## amorphous Ga-Zn oxide (Ga:Zn = 1:1), Ga atom (neighbours O at 1.84, 1.84, 1.86 and 1.89 Å; nearest metal Ga at 3.04 Å; 4.73 Å from the defect) at an O vacancy (charge +1; the missing O was bonded to 2 Ga and 1 Zn; nearest metals Ga at 1.9 Å, Ga at 1.9 Å, Ga at 3.5 Å, Ga at 3.6 Å and Zn at 3.6 Å)
LAK on r²SCAN geometries results
remark: a learned potential made the glass; the structure isn't a minimum in HSE06; this form is never the stable one in HSE06
site-projected s spin magnetisation (PAW sphere): 0.003 electrons
p-orbital spin population in the atom's PAW sphere: 0.004 electrons
net spin of d character in the atom's projector augmented-wave sphere: 0.002 electrons

## a-InGaZnO (In:Ga:Zn = 1:3:2), In atom (neighbours O at 2.11, 2.12, 2.18, 2.19, 2.29 and 2.44 Å; nearest metal Ga at 2.97 Å; 2.44 Å from the defect) at an O vacancy (charge +1; the missing O was bonded to 1 In and 3 Ga; nearest metals Ga at 1.6 Å, Ga at 1.8 Å, Ga at 2.3 Å, In at 2.4 Å and Ga at 3.2 Å)
r2SCAN meta-GGA results
remark: a learned potential made the glass; this form is never the stable one in HSE06
site-projected s spin magnetisation (PAW sphere): -0.002 electrons
p-orbital spin population in the atom's PAW sphere: -0.002 electrons
net spin of d character in the atom's projector augmented-wave sphere: 0.000 electrons